Computed values

At the RPBE ΔSCF on r²SCAN+rVV10 geometries level, a surface Ir atom (bonded to O and 9 Ir, and to O of the adsorbate; 1.1 Å below the adsorbate-free surface's top heavy atom; one of 2 alike) beside adsorbed atomic O on Ir(111) with one fcc-bound O atom per four top-layer Ir atoms (2×2 periodicity) (surface coverage 0.98 nm⁻²) shows an Ir 4f7/2 binding energy (referenced to the Fermi level, calibrated to one measured line) of 61.01 eV and an Ir 4f7/2 core-level shift with respect to the substrate line of 0.20 eV.

At the HISS + transition-state theory with a kT/h prefactor level, a Si dangling bond (three Si back bonds) near the interface of HfO₂/SiO₂/Si(001) (0.6 Å into the Si from interface 4, the lower (001) face of Si against SiO2, total charge 0, reaction: Si• + H2 → Si-H + H) (remark: one path at one site in one model; the released atom ends up bonded, not free; an end point may not be fully relaxed; more than one step, with one saddle converged; the same calculation in HSE06 missed its lab check) shows a base-10 logarithm of the zero-point-corrected forward rate in s⁻¹ at 125 °C of 1.2 and a base-10 logarithm of the zero-point-corrected forward rate in s⁻¹ at 400 °C of 6.2.

According to r²SCAN-D4/SMD//B3LYP-D4 with 12 explicit outer waters, the aqueous ligand substitution [CuF₂(H₂O)₄] + F⁻ → [CuF₃(H₂O)₃]⁻ + H₂O (remark: the same calculation in ωB97M-V/SMD missed its lab check; the method's mean absolute error on like measurements is 1.9 log units; a structure keeps a stray imaginary mode) has a log10 K_assoc at T = 25 °C of -0.7.

At the r²SCAN ΔSCF level, a carbon-on-oxygen substitution complexed with a carbon-on-oxygen substitution in m-hafnium oxide (charge -2, on the O site with 4 Hf at 2.14 to 2.25 Å and the O site with 3 Hf at 2.04 to 2.14 Å, atom: C with 1 C at 1.55 Å and 4 Hf at 2.11 to 2.25 Å, part of the defect) (remark: such values missed their lab check) shows a C 1s core-level binding energy shift relative to interstitial C in charge state +4 of -10.77 eV, a C 1s initial-state CLS vs. C_i (q = +4) of -9.39 eV and a final-state contribution to the C 1s core-level shift relative to interstitial C in charge state +4 of -1.38 eV.

According to r²SCAN + transition-state theory with a kT/h prefactor, near-interface O vacancy in HfO₂/Ge(001) (0.4 Å into the amorphous HfO2 from interface 1, the upper (001) face of Ge against HfO2, total charge +1, reaction: H in the O vacancy → the vacancy + H on a nearby anion) (remark: one path at one site in one model; may include a change elsewhere in the stack; not checked against measurements) has a base-10 logarithm of the zero-point-corrected forward rate in s⁻¹ at 125 °C of 4.9, a base-10 logarithm of the zero-point-corrected forward rate in s⁻¹ at 400 °C of 8.4, a base-10 logarithm of the reverse rate constant (s⁻¹) including zero-point energy at 125 °C of -7.8 and a base-10 logarithm of the reverse rate constant (s⁻¹) including zero-point energy at 400 °C of 0.9.

At the r²SCAN ΔSCF on r²SCAN+rVV10 geometries level, a surface Al atom (bonded to 3 O, and to O of the adsorbate; 0.5 Å above the adsorbate-free surface's top heavy atom) beside reacted EtCOOH (split into C3H5O2 (on Al) and H (on O)) on Al₂O₃(0001) (α phase, clean surface) (surface coverage 0.73 nm⁻²) (remark: other products may be lower) shows an Al 2p3/2 core-level shift with respect to the substrate line of 0.07 eV, a ΔBE_initial(Al 2p3/2) vs. substrate peak of -0.37 eV and a core-hole screening contribution to the Al 2p3/2 BE shift relative to the substrate signal of 0.44 eV.

At the binary-encounter-Bethe (BEB) theory on Hartree-Fock orbitals with an ωB97M-V threshold level, gaseous SbO2Cl (name: chlorodioxoantimony) (remark: not checked against measurements) shows a maximum total electron-impact ionization cross section of 8.78 Å² and an electron energy at which the ionization cross section peaks of 83 eV.

At the DFT (LDA) level, rutile-type TiO₂ with 1 substitutional Mg on the Ti sublattice and 1 vacancy on the O sublattice per 12-formula-unit cell (most favorable arrangement found, cell and ions relaxed, space group Pm, axes referred to ideal rutile, a ≤ b) (remark: the same calculation in PBEsol on the r2SCAN+rVV10 structure missed its lab check) shows an electronic contribution to the permittivity along a of 6.53, a clamped-ion permittivity along the b axis of 6.53 and an optical permittivity ε_∞ along c of 7.62.

At the r²SCAN with HSE06 band edges level, Si on O's site in hexagonal La2O3 in P-3m1 (on the 2d site with 4 La + 3 O neighbours at a mean 2.60 Å, in the growth that favours it most, with chemical potentials relative to the elements of -0.56 eV for Si and -5.42 eV for O) (remark: not checked against measurements) shows a formation energy (charge -2, Fermi level at VBM) of 12.25 eV.

According to hybrid DFT (HSE06), Mn on In's site in bixbyite In2O3 in Ia-3 (charge 0, spin 2, on the In site with 6 O at a mean 2.19 Å, about C2 symmetry, nucleus: In with 6 O at 2.16 to 2.24 Å, 3.75 Å from the atom with the most spin, mean of 2 alike) has a C_Q(¹¹⁵In) of 158 MHz, a η_Q of 0.42, a site spin magnetisation (Voronoi-cell integration) of 0.002 electrons, a N_s↑ − N_s↓ in the atom's PAW sphere of 0.002 electrons and a spin-up minus spin-down p occupation in the atom's PAW sphere of 0.001 electrons.

At the ωB97M-V//ωB97X-D3(BJ) level, gaseous MoCp2Br (name: bromobis(cyclopentadienyl)molybdenum) (remark: a ground state's spin is unsure; spin-contaminated) shows an energy of the optimised cation relative to the vertically ionised molecule of -0.13 eV.

According to optB88-vdW on rev-vdW-DF2 geometries, an ordered monolayer of the thiol C18H38S (R-SH → RS* + ½ H2, R = octadecyl) on clean Cu(111) (1-molecule cell, 3.64 molecules/nm²) (remark: not checked against measurements; noisy by about 0.05 eV) has a work function of the surface without the monolayer of 5.08 eV.

At the r²SCAN+rVV10 level, wurtzite AlN alloyed with B at 16.7% of the cation sites ((0001) film, ε_xx = ε_yy = 0%, single SQS cell (Al₄₀B₈N₄₈), lowest unconstrained switching pathway found, 48 f.u. switched) shows a volume per cation site at the transition state of 19.42 Å3, a ratio of lattice constants c/a at the transition state of 1.631 and a calculated band-gap energy (at the transition state) of 4.64 eV.

According to rev-vdW-DF2//r²SCAN+rVV10, the reaction HfCp(OMe)3 → HfC8H14O3(H)* (in which the surface's O-H bond parts, with what it took from the surface in brackets; HfCp(OMe)3 = (cyclopentadienyl)trimethoxohafnium) on a-Ta₂O₅ with an OH site density of 4.7 sites/nm² (surface cell area 1.27 nm²) (remark: r2SCAN+rVV10 missed its lab check on barriers; from a constrained structure, not a true saddle; includes a rearrangement of the surface; one patch of a glass that a learned potential made; the slab has a lower form) has an activation energy from the adsorbed state of -0.03 eV.

According to PBEsol on rescaled r²SCAN geometries, a free-standing 1.7 nm thick (001) film of TiSi2 in Fddd (with a the shortest axis and c the longest, 8 atomic layers, 300 K, current along [1-10]) (remark: not checked against measurements) has a ballistic conductance per unit width G/W of 10.2 G₀/nm, a conductance per unit cross-section in the ballistic limit of 0.467 ×10¹⁵ S/m², a conductance per unit cross section relative to bulk in the ballistic limit of 0.748 and a σ/σ_bulk (same constant τ) of 0.492.

According to r²SCAN+rVV10, wurtzite Al₀.₇₅Sc₀.₂₅N alloyed with Y at 8.33% of the cation sites ((0001) film, equibiaxial strain -3%, one SQS realization, cell contents Al₃₂Sc₁₂Y₄N₄₈) (remark: not checked against measurements) has a v_L along c at constant D of 9.13 km s⁻¹.

At the r²SCAN on HSE06 geometries level, a germanium-on-hafnium substitution in HZO in Pc, monoclinic (polar orthorhombic phase, Hf and Zr in alternate (001) planes, charge +1, spin 1/2, about C1 symmetry, nucleus: O with 1 Ge at 1.89 Å, 1 Zr at 2.39 Å and 1 Hf at 2.60 Å, with the most spin) (remark: in a test radical the isotropic part was over 25% off the all-electron value) shows an isotropic hyperfine parameter a for ¹⁷O of -79.5 MHz and an axial component of the ¹⁷O hyperfine tensor, (A∥ − A_iso)/2 of -98.1 MHz.

At the HSE06-D3(BJ) on r²SCAN+rVV10 geometries level, a parallel bilayer of SnSe2 on HfSe2 in AbC BcA stacking (sites lettered from the bottom, anions in capitals, strained to a common lattice) (remark: not checked against measurements; sensitive to the layer spacing, which this method didn't relax) shows an E_rel (reference: AbC AbC stacking) of 24.59 meV per unit cell.

According to r²SCAN+rVV10//rev-vdW-DF2, the reaction Ru(CH3C(CH)C(CH2)CH3)* → Ru* + CH3C(CH)C(CH2)CH3* on Ru/Si-terminated CsCl-type RuSi(110) (remark: the same calculation in rev-vdW-DF2 missed its lab check; a much lower path may exist; an earlier saddle may be higher; only an estimate, as no saddle converged) has a forward barrier E_a,fwd, referenced to the adsorbed reactant of 1.77 eV.

At the LAK on r²SCAN geometries level, an O atom (bonded to 2 In and 1 Ga; 3.28 Å from the defect) at an O vacancy holding one H (charge -1; as H on metal; the missing O was bonded to 1 In and 2 Ga; nearest metals Ga at 1.6 Å, In at 2.3 Å, Ga at 2.6 Å, Zn at 3.5 Å and Ga at 3.5 Å) in low-density non-crystalline InGaZnO₄ (mass density 5.53 g/cm³) (remark: such values missed their lab check; a learned potential made the glass; metals trap two of the electrons, and in HSE06 such forms are almost never as stable as charge +1; includes a lasting rearrangement of the glass) shows an oxygen-17 quadrupolar coupling C_Q of 4.55 MHz.

At the optB88-vdW//rev-vdW-DF2 level, SiBr₂Cl₂(ads) on hex. MoSi₂(10-11) (Si-term.) (remark: the same calculation in rev-vdW-DF2 missed its lab check on binding energies) shows a ΔG_ads (harmonic approximation, 200 °C, 10 Pa) of 0.68 eV, a ΔG_ads (harmonic approximation, 300 °C, 10 Pa) of 0.94 eV and a ΔG_ads (harmonic approximation, 400 °C, 10 Pa) of 1.19 eV.

According to DD-RSH-CAM, a substitutional tantalum impurity in germanium-I has a nearest-neighbour Ta–Ge distance, charge state +1 of 2.62 Å, a displacement of Ta from the lattice site in charge state +1 of 2.21 Å, a nearest-neighbour Ta–Ge distance, charge state -1 of 2.49 Å and a displacement of Ta from the lattice site in charge state -1 of 0.07 Å.

According to PBE0-D3(BJ), gaseous InMe2Br has a dipole moment of 3.72 D, a HOMO eigenvalue of -7.34 eV, a calculated E_gap (HOMO-LUMO) of 6.06 eV, a ZPVE of 188.2 kJ mol⁻¹, a standard molar entropy S°_m(298 K) of 380 J/(mol K) and a harmonic wavenumber of the strongest infrared band of 754 1/cm.

At the PBEsol ΔSCF on r²SCAN+rVV10 geometries level, a surface Rh atom (bonded to H and 9 Rh, and to Si of the adsorbate; 0.1 Å above the adsorbate-free surface's top heavy atom; one of 6 alike) beside reacted trisilylamine (split into H3NSi3 (on Rh) and 6 × H (on Rh)) on bare Rh(111) (coverage 1.01 per nm²) (remark: its lab check passed, but had no case like this; other products may be lower) shows a Rh 3d5/2 binding energy (referenced to the Fermi level, calibrated to one measured line) of 307.05 eV and a Rh 3d5/2 core-level shift with respect to the substrate line of -0.17 eV.